Calculated properties

Within DFT (PBEsol), the band of the Si-F stretch of F bonded to Si (4 modes per cell) on a-SiO2 with an areal F density of 4.1 atoms nm⁻² (1.5 nm² cell) (remark: such values missed their lab check in r2SCAN+rVV10; one small patch, and a learned potential made the glass) is found to have a harmonic band position averaged over modes with intensities as weights of 939 1/cm.

An F atom (in F5Mo; bonded to Mo; one of 2 alike) of reacted MoF6 (split into F5MoO (with O from the slab, on La) and F (on La)) on adsorbate-free hexagonal La2O3(0001) (coverage 0.83 per nm²) was studied in r2SCAN on r2SCAN+rVV10 geometries (remark: other products may be lower; a little less sure, as it converged slowly), where its F Bader charge (core-hole state, incl. hole charge) equals 0.06 e and its adsorbate Bader electron gain in the core-hole state (overstates charge transfer) equals 0.61.

Within PBEsol (partly with r2SCAN force constants) + T-matrix and Boltzmann transport, Ag on Al's site in wurtzite AlN (space group P63mc) (charge +1, 3 unpaired electrons, no free-carrier scattering, 1e20 defects/cm³, averaged over directions) (remark: the same calculation in r2SCAN missed its lab check on dopants that give free carriers; the defect's scattering is probably a little low; leaves out scattering by the defect's spin or reorientation; from a small supercell, whose images affect the defect strongly) is found to have a reduction in lattice thermal conductivity at 300 K of 64 % and an additional thermal resistivity at 300 K of 5.7 m K/kW.

Within CCSD(T)//ωB97X-D3(BJ), the gas-phase dissociation AlMe(NiPr2) → AlMe + NiPr2 (remark: not checked against measurements) is found to have a ΔE_diss(0 K) of 2.31 eV.

Within r2SCAN ΔSCF, the P-N pair (P_Si–N_O) in zircon-type ZrSiO4 (charge -2, atom: P with 1 N at 1.57 Å, 2 O at 1.63 Å and 1 Si at 2.30 Å, part of the defect) (remark: such values missed their lab check, which had only other elements) is found to have a P 2p core-level binding energy shift relative to substitutional P on the Si site in charge state +1 of -4.00 eV, an initial-state P 2p binding-energy shift with respect to the P_Si defect with charge +1 of -3.41 eV and a final-state contribution to the P 2p core-level shift relative to P on the Si site in charge state +1 of -0.59 eV.

Within r2SCAN meta-GGA, an H atom (neighbours Zn at 1.73 Å (which has 3 O), In at 1.82 Å (4 O), Zn at 2.16 Å (3 O); nearest O at 2.50 and 2.67 Å) at an O vacancy holding one H (charge -1; as H on metal; the missing O was bonded to 1 In and 3 Zn; nearest metals Zn at 1.7 Å, Zn at 1.9 Å, In at 2.1 Å, Zn at 2.6 Å and Zn at 2.9 Å) in non-crystalline In-Zn oxide of metal composition In:Zn = 1:5 (remark: such values missed their lab check, which had only other elements; a learned potential made the glass; it may ionize in a larger cell; metals trap two of the electrons, and in HSE06 such forms are almost never as stable as charge +1) is found to have a quadrupolar coupling C_Q(²H) of -0.042 MHz and an EFG tensor asymmetry of 0.82.

Within r2SCAN+rVV10, a loss peak (mostly the Si-H stretch of SiH2 bonded to two Ge; the lower in wavenumber of 2 such) in the infrared difference spectrum (after less before, reacting groups only, field normal to the surface, 20 cm-1 line width) of the step H* + H* → H2(g) (with both atoms from the first of two neighbouring top atoms that aren't dimerised (SiH-H and SiH-H); each site atom also has an outer H) on H-covered Ge(001)-2×1, with its top layer of Si (2.6 nm² cell) (remark: not checked against measurements; the product may have lower forms) is found to have a loss of infrared intensity per cell, expressed as that of a single line of equal height of 8.8 km/mol.

A Ga atom (bonded to 4 As at 2.44 to 2.49 Å; 2.5 Å from the defect's centre; 6.3 Å into the Al0.25Ga0.75As from the interface) at interstitial H (charge -1; 4.8 Å into the Al0.25Ga0.75As from the interface) in a stack of epitaxial Al0.25Ga0.75As constrained to the in-plane lattice of its GaAs(001) substrate was studied in r2SCAN ΔSCF on HSE06 geometries (remark: atoms' shifts narrowly missed their lab check; one small model of the interface; the alloy is an ordered stand-in), where its change in the same atom's Ga 2p binding energy on introducing the defect equals -0.35 eV.

The band of the bend of CH bonded to two C and Ru (mixed with the C-C stretch of CH bonded to two C and Ru; twist of CH2 bonded to two C; the 2nd highest in wavenumber of 5 such; 4 modes per cell) at the reacting site after the step Ru(EtCp)2 → C14H17Ru* + H* (Ru(EtCp)2 dissociates at a C-H bond of an ethyl's CH3) on Ir(111) with no preadsorbed species (1.0 nm² cell) was studied in rev-vdW-DF2 (remark: such values missed their lab check in r2SCAN+rVV10; the product may have lower forms), where its harmonic band position averaged over modes with intensities as weights equals 1217 1/cm.

the oxidation of the Ga–P bond in the GaP cluster model Ga(OH)2(H2O)-PH2 by H2O2 in aqueous solution (4 further explicit waters, etchant at 1 mol/L, multistep oxidation) was studied in LC-ωPBE-D3(BJ)/SMD//B3LYP-D4 (remark: this method missed its lab check; includes the metal's uptake of water; the metal may hold too few waters), where its relative Gibbs energy of the post-reaction complex (25 °C, separated reactants as zero) equals -360.5 kJ mol⁻¹.

a Si dangling bond (backed by three O) with added O near the interface of SiO2 on Si0.75Ge0.25(001) strained to Si (3.6 Å into the amorphous SiO2 from interface 2) was studied in HSE06 hybrid DFT (remark: one site in one model; the site was built around H, so may be tight; a lower structure may be missing; the passivant also bonds to other atoms; not checked against measurements), where its energy of reaction for passivation, with the atomic chemical potential fixed by O2 molecules and E_F at the centre of the Si0.75Ge0.25 band gap (negative if energy is released) equals -3.23 eV and its passivation reaction energy (negative if exothermic) from H2O, releasing H2 (Fermi level at mid-gap of Si0.75Ge0.25) equals -0.62 eV.

O trapped at a vacancy of Nb in NbB2 (space group P6/mmm) was studied in RPBE on rescaled r2SCAN geometries (remark: not checked against measurements; the real crystal is probably full of vacancies, unlike this ideal one), where its common logarithm of the vacancy content per matrix atom that puts half of the O in O–vacancy complexes at 100 °C equals -19.1, its common logarithm of the vacancy content per matrix atom that puts half of the O in O–vacancy complexes at 400 °C equals -10.9 and its common logarithm of the vacancy content per matrix atom that puts half of the O in O–vacancy complexes at 800 °C equals -7.2.

Within r2SCAN ΔSCF on r2SCAN+rVV10 geometries, an N atom (bonded to 2 C and Si) of intact adsorbed SiMe2(NMe2)2 on clean InP(110) surface (coverage 0.68 per nm²) (remark: not checked against measurements) is found to have a N 1s core-level binding energy minus that of N bonded to 2 C and one Si in SiMe2(NMe2)2(g) of 0.06 eV, a N 1s core-level shift in the initial-state approximation, referenced to N bonded to 2 C and Si in gaseous Me2Si(NMe2)2 of 1.29 eV and a final-state screening contribution to the N 1s core-level shift vs N bound to 2 C and one Si in gaseous bis(dimethylamino)dimethylsilane of -1.23 eV.

the Si_2Ge≡Ge• dangling bond with added H, near the SiO2/relaxed Si0.5Ge0.5(001) interface (0.6 Å into the Si0.5Ge0.5 from interface 2) was studied in r2SCAN meta-GGA (remark: one site in one model; shallow levels aren't counted; a lower structure may be missing), where its sole stable charge state within the Si0.5Ge0.5 band gap equals 0.00 e.

Within DD-PBE0 on HSE06 geometries, Hf on Al's site next to Si on Al's site in θ-Al2O3 (space group C2/m) (charge +1, spin 1/2, on the Al site with 4 O at a mean 1.77 Å and the Al site with 6 O at a mean 1.93 Å, about Cs symmetry, nucleus: Al with 6 O at 1.84 to 2.01 Å, 4.38 Å from the atom with the most spin) (remark: this charge is never the stable one; the sign means little, as η is near 1) is found to have an e²qQ/h of ²⁷Al of -4.62 MHz.

Within RPBE//rev-vdW-DF2, the reaction Al(hfac)(CH3)2* → Al(hfac)(CH3)* + CH3* on Al/Cu-terminated η2-CuAl(001) (axes b < c < a) (hfac: hexafluoroacetylacetonate) is found to have a forward activation barrier from the adsorbed reactant of 0.57 eV and an apparent activation energy relative to the gas-phase reactant of -0.12 eV.

SiF3 on the Si-terminated IrSi(011) surface (axes b < a < c) with a precoverage of 15.3 Si per nm² (1.57 nm² cell) was studied in rev-vdW-DF2 (remark: this method missed its lab check on clean surfaces; the surface itself rearranges; the layer is metastable), where its formation energy E_f with respect to gaseous HF, SiH4 and H2 equals -4.83 eV and its adsorption energy relative to that on the clean surface (positive = destabilized) equals 0.24 eV.

Within HSE06 on r2SCAN geometries, a Zn atom (bonded to 3 O and 1 H; to 4 O without the defect; 1.99 Å from the defect) at an O vacancy holding two H (charge +2; as one H on metal and a hydroxyl; the missing O was bonded to 1 In, 2 Ga and 1 Zn; nearest metals Ga at 1.7 Å, Zn at 2.0 Å, In at 2.2 Å, Ga at 2.9 Å and In at 3.8 Å) in amorphous InGaZnO_x (In/Ga/Zn molar ratio 2/1/1) (remark: such values missed their lab check; a learned potential made the glass) is found to have a ⁶⁷Zn quadrupole coupling constant (C_Q) of 37.9 MHz.

Within r2SCAN meta-GGA, Cl at an interstitial site (Cl_i) in WC (space group P-6m2) (another low site, Cl takes a site of C and pushes that atom out, Cl next to 6 W and 9 C, host C displaced off the lattice sites, 0.05 Å from the nearest ideal C site) is found to have a closest Cl-W contact of 2.33 angstrom and a closest Cl-C contact of 2.86 angstrom.

Within RPBE//rev-vdW-DF2, the reaction Pt(MeCp)(CH3)3* → Pt(cyclo[C(CH2)CHCHCHCH])(CH3)3* + H* on Pt(111) (remark: this method puts whole depositions too far uphill; an adsorbate's ring lies on the surface, and has nearly left its metal) is found to have a ΔE_rxn (species adsorbed separately) of -0.23 eV.

Within r2SCAN with half a core hole, an O atom (of a hydroxyl; neighbours Zn at 2.01 Å (which has 4 O), In at 2.28 Å (6 O), In at 2.30 Å (5 O); H at 0.987 Å; 0.99 Å from the defect) at interstitial H (charge +1; as a hydroxyl; nearest metals Zn at 2.4 Å, In at 2.6 Å, In at 2.7 Å, Zn at 2.9 Å and Zn at 3.0 Å) in amorphous InGaZnO4 (cooled at 3 K/ps) (1 eV broadening, energy scale calibrated to ZnO's measured peak) (remark: not checked against measurements; a learned potential made the glass) is found to have a X-ray absorption cross-section σ at O K-edge peak 1 of 3 of 0.83 Mb, an O K-edge XAS intensity at the top of peak 2 of 3 (as a cross section) of 1.51 Mb and an O K-edge XANES intensity at the top of peak 3 of 3 (as a cross section) of 0.48 Mb.

Within detailed balance with unit sticking on r2SCAN+rVV10//rev-vdW-DF2, Al(iPr-amd)(CH3)2 adsorbed on Al/Cu-terminated θ-CuAl2(101) (iPr-amd: N,N'-diisopropylacetamidinate) (remark: the same calculation in rev-vdW-DF2 missed its lab check on binding energies) is found to have a common logarithm of the desorption rate coefficient k_des in s⁻¹ at 200 °C of 8.7, a common logarithm of the desorption rate coefficient k_des in s⁻¹ at 300 °C of 10.6 and a common logarithm of the desorption rate coefficient k_des in s⁻¹ at 400 °C of 12.0.

the gas-phase Br/N(CH3)2 exchange between NbBr5 and Al(N(CH3)2)3 yielding Nb(N(CH3)2)Br4 and Al(N(CH3)2)2Br was studied in ωB97X-D3(BJ), where its internuclear separation of the reacting Nb–Br bond in the first reactant equals 2.45 angstrom, its Mayer bond order of the reacting Nb-Br bond in the first reactant equals 1.16, its Hirshfeld stockholder charge of the first reactant's niobium atom equals 0.61 e, its separation between the Al and N atoms of the second reactant's reacting bond equals 1.78 angstrom, its Al-N Mayer BO (reacting bond, reactant 2) equals 1.11 and its Hirshfeld charge of the aluminum atom in the second reactant equals 0.58 e.

Within ωB97M-V//ωB97X-D3(BJ), the gas-phase reaction MoCp2 + B(OH)(OSiH3)2 → MoH(OB(OSiH3)2)Cp2 (second reactant: a molecular model of boron's hydroxyl; surface modeled: silica) (remark: not checked against measurements) is found to have an enthalpy of activation at 298 K (triplet pathway, from separated reactants) of 95.7 kJ mol⁻¹.